Calculated properties

triclinic C<sub>15</sub>H<sub>15</sub>NO<sub>6</sub>S [P-1, No. 2] / r2SCAN+rVV10 / number of electrons in occupied 2p states per N atom 3.7 / VBM-referenced center of mass of the occupied N 2p partial DOS -5.44 eV / number of electrons in occupied 3p states per S atom 1.5 / VBM-referenced center of mass of the occupied S 3p partial DOS -7.14 eV
TlMgAlCl6 [P312] / r2SCAN+rVV10 / number of electrons in occupied 6s states per Tl atom 2.0 / VBM-referenced center of mass of the occupied Tl 6s partial DOS -2.66 eV / number of electrons in occupied 6p states per Tl atom 0.7 / number of electrons in occupied 3p states per Al atom 1.6 / number of electrons in occupied 3p states per Cl atom 5.5 / VBM-referenced center of mass of the occupied Cl 3p partial DOS -2.02 eV
tetragonal Au<sub>4</sub>Nb [I4/mmm, No. 139] / r2SCAN meta-GGA / number of electrons in occupied 4d states per Nb atom 4.3 / Nb 4d-band center vs. E<sub>F</sub> (occupied states) -2.42 eV / number of electrons in occupied 5d states per Au atom 9.7 / Au 5d-band center vs. E<sub>F</sub> (occupied states) -4.54 eV
orthorhombic La<sub>4</sub>SiSbN [Cmcm, No. 63] / r2SCAN+rVV10 / number of electrons in occupied 5d states per La atom 1.9 / La 5d-band center vs. E<sub>F</sub> (occupied states) -2.22 eV / number of electrons in occupied 4f states per La atom 0.2 / La 4f-band center vs. E<sub>F</sub> (occupied states) -2.04 eV / number of electrons in occupied 3p states per Si atom 3.1 / Si 3p-band center vs. E<sub>F</sub> (occupied states) -1.59 eV
orthorhombic Ni<sub>14</sub>CoAs [Amm2, No. 38] / r2SCAN meta-GGA / number of electrons in occupied 3d states per Co atom 7.8 / Co 3d-band center vs. E<sub>F</sub> (occupied states) -2.67 eV / number of electrons in occupied 3d states per Ni atom 8.8 / Ni 3d-band center vs. E<sub>F</sub> (occupied states) -2.34 eV / number of electrons in occupied 4s states per As atom 1.7 / As 4s-band center vs. E<sub>F</sub> (occupied states) -12.82 eV
orthorhombic Ta<sub>2</sub>BaO<sub>6</sub> [Pmma, No. 51] / r2SCAN meta-GGA / number of electrons in occupied 5p states per Ba atom 5.9 / VBM-referenced center of mass of the occupied Ba 5p partial DOS -11.07 eV / number of electrons in occupied 5d states per Ta atom 2.3 / VBM-referenced center of mass of the occupied Ta 5d partial DOS -3.90 eV / number of electrons in occupied 2p states per O atom 5.0 / VBM-referenced center of mass of the occupied O 2p partial DOS -2.44 eV
monoclinic FeZr<sub>2</sub>Hf [C2/m, No. 12] / r2SCAN meta-GGA / number of electrons in occupied 5d states per Hf atom 3.0 / Hf 5d-band center vs. E<sub>F</sub> (occupied states) -1.61 eV / number of electrons in occupied 4d states per Zr atom 3.2 / Zr 4d-band center vs. E<sub>F</sub> (occupied states) -1.67 eV / number of electrons in occupied 3d states per Fe atom 6.9 / Fe 3d-band center vs. E<sub>F</sub> (occupied states) -1.96 eV
orthorhombic PtIrLa<sub>2</sub> [Amm2, No. 38] / r2SCAN meta-GGA / number of electrons in occupied 5d states per La atom 2.1 / La 5d-band center vs. E<sub>F</sub> (occupied states) -2.72 eV / number of electrons in occupied 4f states per La atom 0.2 / La 4f-band center vs. E<sub>F</sub> (occupied states) -2.13 eV / number of electrons in occupied 5d states per Ir atom 8.1 / Ir 5d-band center vs. E<sub>F</sub> (occupied states) -2.13 eV
C18H12BrN5O [P-1] / r2SCAN+rVV10 / number of electrons in occupied 2p states per N atom 3.1 / VBM-referenced center of mass of the occupied N 2p partial DOS -4.00 eV / number of electrons in occupied 4p states per Br atom 5.0 / VBM-referenced center of mass of the occupied Br 4p partial DOS -1.89 eV
NaTlIn2I4 [P2/m] / r2SCAN+rVV10 / number of electrons in occupied 5p states per I atom 5.3 / VBM-referenced center of mass of the occupied I 5p partial DOS -2.72 eV
trigonal NaRbTeF<sub>6</sub> [P312, No. 149] / r2SCAN meta-GGA / number of electrons in occupied 4p states per Rb atom 6.0 / VBM-referenced center of mass of the occupied Rb 4p partial DOS -8.66 eV / number of electrons in occupied 5s states per Te atom 1.8 / VBM-referenced center of mass of the occupied Te 5s partial DOS -7.94 eV / number of electrons in occupied 5p states per Te atom 1.4 / VBM-referenced center of mass of the occupied Te 5p partial DOS -5.84 eV
HfTaCo [Fmmm] / r2SCAN meta-GGA / number of electrons in occupied 5d states per Hf atom 3.1 / Hf 5d-band center vs. E<sub>F</sub> (occupied states) -2.11 eV / number of electrons in occupied 5d states per Ta atom 4.0 / Ta 5d-band center vs. E<sub>F</sub> (occupied states) -1.98 eV / number of electrons in occupied 3d states per Co atom 7.9 / Co 3d-band center vs. E<sub>F</sub> (occupied states) -2.04 eV
Rb2KGeBr5 [Cmc2_1, no. 36] / r2SCAN+rVV10 / number of electrons in occupied 4p states per Rb atom 6.0 / VBM-referenced center of mass of the occupied Rb 4p partial DOS -10.48 eV / number of electrons in occupied 3p states per K atom 6.0 / VBM-referenced center of mass of the occupied K 3p partial DOS -13.24 eV / number of electrons in occupied 4s states per Ge atom 1.9 / VBM-referenced center of mass of the occupied Ge 4s partial DOS -6.66 eV
monoclinic PtRh<sub>3</sub>La<sub>6</sub> [P2<sub>1</sub>/m, No. 11] / r2SCAN meta-GGA / number of electrons in occupied 5d states per La atom 2.1 / La 5d-band center vs. E<sub>F</sub> (occupied states) -2.07 eV / number of electrons in occupied 4f states per La atom 0.2 / La 4f-band center vs. E<sub>F</sub> (occupied states) -2.23 eV / number of electrons in occupied 4d states per Rh atom 8.3 / Rh 4d-band center vs. E<sub>F</sub> (occupied states) -2.68 eV
ZnAl2Br8 [C2/m] / r2SCAN+rVV10 / number of electrons in occupied 3d states per Zn atom 10 / VBM-referenced center of mass of the occupied Zn 3d partial DOS -5.78 eV / number of electrons in occupied 3p states per Al atom 1.6 / number of electrons in occupied 4p states per Br atom 5.4 / VBM-referenced center of mass of the occupied Br 4p partial DOS -1.57 eV
hexagonal Ga<sub>5</sub>RhY<sub>3</sub> [P-62m, No. 189] / r2SCAN meta-GGA / number of electrons in occupied 4p states per Ga atom 2.2 / Ga 4p-band center vs. E<sub>F</sub> (occupied states) -2.61 eV
monoclinic C<sub>14</sub>H<sub>18</sub>MgO<sub>6</sub> [P2<sub>1</sub>/c, No. 14] / r2SCAN+rVV10 / number of electrons in occupied 1s states per H atom 0.6 / VBM-referenced center of mass of the occupied H 1s partial DOS -4.87 eV / number of electrons in occupied 2p states per C atom 2.7 / VBM-referenced center of mass of the occupied C 2p partial DOS -5.02 eV / number of electrons in occupied 2p states per O atom 4.7 / VBM-referenced center of mass of the occupied O 2p partial DOS -3.57 eV
TlHgPuBr6 [P-31c, no. 163] / r2SCAN+U / number of electrons in occupied 6s states per Tl atom 2.0 / VBM-referenced center of mass of the occupied Tl 6s partial DOS -3.65 eV / number of electrons in occupied 6p states per Tl atom 0.7 / number of electrons in occupied 5d states per Hg atom 10 / VBM-referenced center of mass of the occupied Hg 5d partial DOS -5.96 eV / number of electrons in occupied 6d states per Pu atom 1.8
monoclinic ScCd<sub>2</sub>NaCl<sub>8</sub> [P2/m, No. 10] / r2SCAN+rVV10 / number of electrons in occupied 4d states per Cd atom 10 / VBM-referenced center of mass of the occupied Cd 4d partial DOS -6.48 eV / number of electrons in occupied 3d states per Sc atom 1.5 / number of electrons in occupied 3p states per Cl atom 5.6 / VBM-referenced center of mass of the occupied Cl 3p partial DOS -1.38 eV
orthorhombic Ru<sub>6</sub>Hf<sub>5</sub>Sb [Immm, No. 71] / r2SCAN meta-GGA / number of electrons in occupied 5d states per Hf atom 2.8 / Hf 5d-band center vs. E<sub>F</sub> (occupied states) -3.54 eV / number of electrons in occupied 4d states per Ru atom 7.4 / Ru 4d-band center vs. E<sub>F</sub> (occupied states) -3.26 eV / number of electrons in occupied 5s states per Sb atom 1.4 / Sb 5s-band center vs. E<sub>F</sub> (occupied states) -11.70 eV
trigonal PbAg<sub>2</sub>K<sub>3</sub>F<sub>9</sub> [P-3m1, No. 164] / r2SCAN meta-GGA / number of electrons in occupied 6p states per Pb atom 0.7 / Pb 6p-band center vs. E<sub>F</sub> (occupied states) -5.53 eV / number of electrons in occupied 2p states per F atom 5.7 / F 2p-band center vs. E<sub>F</sub> (occupied states) -4.25 eV
monoclinic FeWP<sub>2</sub>O<sub>8</sub> [P2<sub>1</sub>/m, No. 11] / r2SCAN+U / number of electrons in occupied 2p states per O atom 5.0 / VBM-referenced center of mass of the occupied O 2p partial DOS -5.09 eV
orthorhombic BiZnMg<sub>6</sub> [Amm2, No. 38] / r2SCAN meta-GGA / number of electrons in occupied 3d states per Zn atom 10 / Zn 3d-band center vs. E<sub>F</sub> (occupied states) -7.50 eV / number of electrons in occupied 6s states per Bi atom 1.9 / Bi 6s-band center vs. E<sub>F</sub> (occupied states) -11.49 eV / number of electrons in occupied 6p states per Bi atom 4.6 / Bi 6p-band center vs. E<sub>F</sub> (occupied states) -3.35 eV
YScAu [P-62m] / r2SCAN meta-GGA / number of electrons in occupied 4d states per Y atom 2.1 / Y 4d-band center vs. E<sub>F</sub> (occupied states) -1.80 eV / number of electrons in occupied 3d states per Sc atom 1.9 / Sc 3d-band center vs. E<sub>F</sub> (occupied states) -1.61 eV / number of electrons in occupied 5d states per Au atom 9.5 / Au 5d-band center vs. E<sub>F</sub> (occupied states) -5.25 eV